When the reaction HfCp2Cl2 → C10H9Cl2Hf* + H* (by C-H scission; HfCp2Cl2 = dichlorobis(cyclopentadienyl)hafnium) on Co(0001) (clean surface) (10 Pa gas pressure, 0.84 nm² cell) is calculated with transition-state theory on rev-vdW-DF2//r2SCAN+rVV10 (remark: this method missed its lab check on sticking probabilities; assumes that the H is carried off; crowded by its periodic images; the adsorbed molecule has a nearly broken bond; with estimated vibrations), the base-10 logarithm of the per-site net rate in s⁻¹ at 150 °C, assuming no competing reactions is 1.9, the base-10 logarithm of the per-site net rate in s⁻¹ at 250 °C, assuming no competing reactions is 3.6, the base-10 logarithm of the per-site net rate in s⁻¹ at 350 °C, assuming no competing reactions is 4.0 and the base-10 logarithm of the per-site net rate in s⁻¹ at 450 °C, assuming no competing reactions is 3.8. When tris(methylcyclopentadienyl)yttrium adsorbed on a full inhibitor layer of aniline (bound by aniline → C6H6N* + ½ H2; 4.5 per nm²), less one molecule per cell, on clean TiN(100) (1.78 nm² periodic slab model) is calculated with optB88-vdW//r2SCAN+rVV10 (remark: not checked against measurements), the molecular ΔE_ads (negative for binding) is -1.03 eV. We ran transition-state theory on ωB97M-V//r2SCAN+rVV10 on the reaction [C4H9O3P]H* + Ru(EtCp)(dmpd) → [C4H9O3P]Ru(EtCp)* + Hdmpd (Ru(EtCp)(dmpd) = (2,4-dimethylpentadienyl)(ethylcyclopentadienyl)ruthenium) at a full inhibitor layer of butylphosphonic acid (bound by BuPO3H2 + OH* → PC4H10O3* + H2O; 3.4 per nm²) on amorphous SiO2 with 4.1 OH per nm² (1.45 nm² cell, gas at 10 Pa) (remark: not checked against measurements; a higher saddle may lie on the way; an unconfirmed saddle; one patch of a glass that a learned potential made; the slab has a lower form; with estimated vibrations) and found that its log10 of the reaction probability per surface collision at 250 °C is -12.0. When the reaction [C6H6N]* + MoCl5 → Cl* + [C6H6N]MoCl4* at a full inhibitor layer of aniline (bound by aniline → C6H6N* + ½ H2; 3.9 per nm²) on bare Cu(100) (1.01 nm² cell, gas at 10 Pa) is calculated with transition-state theory on rev-vdW-DF2//r2SCAN+rVV10 (remark: not checked against measurements; from a constrained structure, not a true saddle; the adsorbed precursor is ionized, so this holds only at about one per cell; the top may be a constrained point on the way into the layer; with estimated vibrations), the k_B T² d ln k/dT for the reaction from the adsorbed state at 400 °C is 1.86 eV and the log10 k_fwd (k_fwd in s⁻¹, adsorbed reactant) at 400 °C is -1.1. We ran transition-state theory on rev-vdW-DF2//r2SCAN+rVV10 on the reaction Ru(chd)(CO)2* + H2 → Ru(chd)(CO)(H2)* + CO on β-Si3N4(0001) with 6.0 OH and 6.0 NH per nm², carrying the product of Ru(chd)(CO)3 → Ru(chd)(CO)2* + CO (10 Pa gas pressure, 1.50 nm² cell) (remark: not checked against measurements; the reference surface relaxed to a lower form; the slab has a lower form; with estimated vibrations) and found that its base-10 logarithm of the per-site net rate in s⁻¹ at 150 °C, assuming no competing reactions is -16.9, its base-10 logarithm of the per-site net rate in s⁻¹ at 250 °C, assuming no competing reactions is -13.1, its base-10 logarithm of the per-site net rate in s⁻¹ at 350 °C, assuming no competing reactions is -10.5 and its base-10 logarithm of the per-site net rate in s⁻¹ at 450 °C, assuming no competing reactions is -8.6. We ran rev-vdW-DF2//r2SCAN+rVV10 on the reaction MoO2Cl2 → MoO2Cl* + Cl* at a full inhibitor layer of aniline (bound by aniline → aniline*; 1.3 per nm²) on Ir(111) (clean surface) (1.59 nm² periodic slab model) (remark: not checked against measurements) and found that its transition-state level, with the zero of energy at the separated reactants is -2.29 eV, its ΔE‡ shift of the TS level by the inhibitor (inhibited − uninhibited, best site on each) is -0.47 eV and its reaction energy from the separated reactants to the adsorbed products is -2.50 eV. When the reaction Hf(NEtMe)4 → Hf(NEtMe)3* + NEtMe* (with further changes of bonds; Hf(NEtMe)4 = tetrakis(ethylmethylamido)hafnium) on hydroxylated w-ZnO(0001) with 5.6 bridging OH nm⁻² (1.08 nm² periodic slab model) is calculated with r2SCAN+rVV10 (remark: this method missed its lab check on barriers; crowded by its periodic images; the polar slab has an unscreened field), the transition-state level, with the zero of energy at the separated reactants is -2.70 eV. We ran transition-state theory on r2SCAN+rVV10 on the reaction C7H18NSi* + H2 → SiMe3(NEt2) + H* at a full inhibitor layer of (diethylamino)trimethylsilane (bound by SiMe3(NEt2) → SiC7H18N* + ½ H2; 1.9 per nm²) on Ru(0001) (clean surface) (10 Pa gas pressure, 1.57 nm² cell) (remark: this method missed its lab check on layers' densities and losses; includes a rearrangement of the surface; other bonds change too; the adsorbed molecule has a nearly broken bond; the loss may only thin the layer; the saddle covers only part of the step) and found that its base-10 logarithm of the per-site net rate in s⁻¹ at 150 °C, assuming no competing reactions is 2.3, its base-10 logarithm of the per-site net rate in s⁻¹ at 250 °C, assuming no competing reactions is 3.6, its base-10 logarithm of the per-site net rate in s⁻¹ at 350 °C, assuming no competing reactions is 3.6 and its base-10 logarithm of the per-site net rate in s⁻¹ at 450 °C, assuming no competing reactions is 3.5. When the reaction [C4H9S]* + Hf(NMe2)4 → NMe2* + [C4H9S]Hf(NMe2)3 (Hf(NMe2)4 = tetrakis(dimethylamido)hafnium) at a full inhibitor layer of butanethiol (bound by BuSH + NH2* → C4H9S* + NH3; 3.4 per nm²), less one molecule per cell, on Si(100)-(2×1) surface with one NH2 and one H per dimer and all NH2 groups aligned on one side of the row (1.18 nm² periodic slab model) is calculated with r2SCAN+rVV10 (remark: not checked against measurements), the reaction energy from the separated reactants to the adsorbed products is -0.85 eV. When the reaction Hf(NMe2)4 → C8H23HfN4* + H* (by C-H scission; Hf(NMe2)4 = tetrakis(dimethylamido)hafnium) at a full inhibitor layer of aniline (bound by aniline → C6H6N* + ½ H2; 2.7 per nm²), less one molecule per cell, on bare W(110) (1.48 nm² cell, gas at 10 Pa) is calculated with transition-state theory on r2SCAN+rVV10 (remark: not checked against measurements; assumes that the H is carried off; with estimated vibrations), the base-10 logarithm of the per-site net rate in s⁻¹ at 150 °C, assuming no competing reactions is -0.6, the base-10 logarithm of the per-site net rate in s⁻¹ at 250 °C, assuming no competing reactions is -1.8 and the base-10 logarithm of the per-site net rate in s⁻¹ at 350 °C, assuming no competing reactions is -2.6. When the reaction Ru(tmm)(CO)3 → RuC7H6O3* (in which its C bonds to the surface's O; Ru(tmm)(CO)3 = tricarbonyl(trimethylenemethane)ruthenium) on bare amorphous HfO2 substrate (1.19 nm² periodic slab model) is calculated with r2SCAN+rVV10 (remark: one patch of a glass that a learned potential made), the product-state length of the newly formed C–O bond is 1.37 Å. When the reaction C3H9Si* → CH3* + C2H6Si* at a full inhibitor layer of (dimethylamino)trimethylsilane (bound by SiMe3(NMe2) → SiC3H9* + C2H6N*; 1.3 per nm²) on bare C54-phase TiSi2(001) (1.57 nm² periodic slab model) is calculated with r2SCAN+rVV10 (remark: this method missed its lab check on layers' densities and losses; the slab has a lower form), the activation barrier is 1.08 eV.